| Compound | Space group | Functional | Computed energy band gap [eV] |
|---|---|---|---|
| F8Hg2RbSc | P-1 | DFT-HSE06 | 4.39 |
| Fe3NbO24P6 | R3 | r2SCAN+U | 0.00 |
| LiBaHg2F8 | P-1 | DFT-r2SCAN | 0.00 |
| C13H10F3NO2 | P-1 | DFT-HSE06 | 2.36 |